Calculated properties

Formula  Space group  Method  Result
GeSb  P4/mmm  MACE-MPA-0 (machine-learned potential)  total energy with respect to the NaCl-type structure 96.67 meV/atom
Si<sub>3</sub>Ge<sub>5</sub>  Cm, monoclinic  GFN1-xTB (tight binding)  mean atomic volume 23.4 Å3/atom
Ti<sub>4</sub>Sn<sub>2</sub>CN  P-3m1, trigonal  WC  ΔH<sub>f</sub> -1.08 eV atom⁻¹
SrNiAlO4  C2  PBE+U  mean atomic volume 14.4 Å3/atom